Calculated properties

- the gas-phase ion-pair formation e⁻ + Se(SMe)2 → Se(SMe)⁻ + SMe⁺ (rearranged) + e⁻: PBE0-D3(BJ)//ωB97X-D3(BJ) (remark: not checked against measurements) thermochemical threshold Eth(0 K) 8.40 eV
- the gas-phase dissociative electron attachment e⁻ + PtCl2(tmeda) → PtCl2⁻ + tmeda, tmeda: tetramethylethylenediamine: r2SCAN-D4//ωB97X-D3(BJ) (remark: not checked against measurements) thermochemical threshold Eth(0 K) -0.13 eV
- gas-phase dissociative ionization e⁻ + PdMe2(PMe3) → PdMe(PMe3) + CH3⁺ + 2 e⁻: B2GP-PLYP-D3(BJ)//ωB97X-D3(BJ) (remark: not checked against measurements) thermochemical threshold Eth(0 K) 11.93 eV
- gas-phase dissociative ionization e⁻ + AgCl(PMe3) → Ag(PMe3)⁺ + Cl + 2 e⁻: CCSD(T)//ωB97X-D3(BJ) (remark: not checked against measurements) thermochemical threshold Eth(0 K) 9.70 eV
- gas-phase dissociative ionization e⁻ + Cu(dmae)2 → Cu(dmae)⁺ + dmae + 2 e⁻, dmae: 2-dimethylaminoethoxo: PBE0-D3(BJ)//ωB97X-D3(BJ) (remark: not checked against measurements) thermochemical threshold Eth(0 K) 10.47 eV
- gas-phase dissociative electron attachment e⁻ + MnCp2 → MnCp⁻ + Cp: CCSD(T)//ωB97X-D3(BJ) (remark: not checked against measurements; some of this molecule's thresholds have a large triples correction; a ground state's spin is unsure) thermochemical threshold Eth(0 K) 2.40 eV
- gas-phase reaction e + TeCl(NiPr₂) → TeCl + NiPr₂⁺ + 2e with rearrangement of the cation: ωB97M-V//ωB97X-D3(BJ) (remark: not checked against measurements) thermochemical threshold Eth(0 K) 6.55 eV
- gas-phase reaction e + NbFCl₄ → NbCl₄ + F⁺ + 2e: CCSD(T)//ωB97X-D3(BJ) (remark: not checked against measurements; some of this molecule's thresholds have a large triples correction) thermochemical threshold Eth(0 K) 21.88 eV
- capture of a free electron by vapor-phase TeCl(NiPr₂) with dissociation to TeCl⁻ + NiPr₂: CCSD(T)//ωB97X-D3(BJ) (remark: not checked against measurements) thermochemical threshold Eth(0 K) -0.28 eV
- Cl⁻ formation from gaseous GeCl₃(NSi₂H₆) by electron-induced ion-pair dissociation, leaving GeCl₂(NSi₂H₆)⁺: CCSD(T)//ωB97X-D3(BJ) (remark: not checked against measurements) thermochemical threshold Eth(0 K) 7.88 eV
- gas-phase dissociative electron attachment e⁻ + CoCp(C4H6) → Co(C4H6) + Cp⁻, ligand: butadiene: B2GP-PLYP-D3(BJ)//ωB97X-D3(BJ) (remark: not checked against measurements; the double hybrid and the other functionals disagree; a ground state's spin is unsure) thermochemical threshold Eth(0 K) 3.62 eV
- gas-phase ion-pair formation e⁻ + SiF3(OSiMe3) → SiF3⁻ + OSiMe3⁺ (rearranged) + e⁻: CCSD(T)//ωB97X-D3(BJ) (remark: not checked against measurements) thermochemical threshold Eth(0 K) 10.01 eV
- gas-phase dissociative ionization e⁻ + TaCl4(hfac) → TaCl3(hfac) + Cl⁺ + 2 e⁻, hfac: hexafluoroacetylacetonato: r2SCAN-D4//ωB97X-D3(BJ) (remark: not checked against measurements) thermochemical threshold Eth(0 K) 16.25 eV
- gas-phase DEA reaction LaCl₂(NiPr₂) + e⁻ → LaCl(NiPr₂)⁻ + Cl: r2SCAN-D4//ωB97X-D3(BJ) (remark: not checked against measurements) thermochemical threshold Eth(0 K) 4.56 eV
- gas-phase dissociative electron attachment e⁻ + ScEt2(NH2) → ScEt(NH2) + C2H5⁻: CCSD(T)//ωB97X-D3(BJ) (remark: not checked against measurements) thermochemical threshold Eth(0 K) 3.21 eV
- gas-phase dissociative ionization e⁻ + SnCl2(PMe3) → SnCl2⁺ + PMe3 + 2 e⁻: CCSD(T)//ωB97X-D3(BJ) (remark: not checked against measurements) thermochemical threshold Eth(0 K) 11.08 eV
- gas-phase dissociative ionization e⁻ + SbMe2(SMe) → SbMe2 + SMe⁺ (rearranged) + 2 e⁻: r2SCAN-D4//ωB97X-D3(BJ) (remark: not checked against measurements) thermochemical threshold Eth(0 K) 10.44 eV
- the gas-phase ion-pair formation e⁻ + SbH2(NEt2) → SbH(NEt2)⁺ + H⁻ + e⁻: PBE0-D3(BJ)//ωB97X-D3(BJ) (remark: not checked against measurements) thermochemical threshold Eth(0 K) 8.51 eV
- gas-phase dissociative electron attachment e⁻ + LaH(NEtMe)2 → La(NEtMe)2 + H⁻: ωB97M-V//ωB97X-D3(BJ) (remark: not checked against measurements) thermochemical threshold Eth(0 K) 2.29 eV
- gas-phase dissociative electron attachment e⁻ + AsMe2(OSiMe3) → AsMe2 + OSiMe3⁻: PBE0-D3(BJ)//ωB97X-D3(BJ) (remark: not checked against measurements) thermochemical threshold Eth(0 K) 0.87 eV
- gas-phase dissociative ionization e⁻ + Nb(NtBu)Cl → Nb(NtBu) + Cl⁺ + 2 e⁻: CCSD(T)//ωB97X-D3(BJ) (remark: not checked against measurements; some of this molecule's thresholds have a large triples correction) thermochemical threshold Eth(0 K) 17.64 eV
- the gas-phase dissociative electron attachment e⁻ + WCl5(NiPr2) → WCl5 + NiPr2⁻: PBE0-D3(BJ)//ωB97X-D3(BJ) (remark: not checked against measurements) thermochemical threshold Eth(0 K) 1.20 eV
- gas-phase ion-pair formation e⁻ + BMe2(OPh) → BMe(OPh)⁺ + CH3⁻ + e⁻: B2GP-PLYP-D3(BJ)//ωB97X-D3(BJ) (remark: not checked against measurements) thermochemical threshold Eth(0 K) 10.05 eV
- gas-phase dissociative electron attachment e⁻ + Sb(OH)(OiPr)2 → Sb(OiPr)2 + OH⁻: r2SCAN-D4//ωB97X-D3(BJ) (remark: not checked against measurements) thermochemical threshold Eth(0 K) 2.13 eV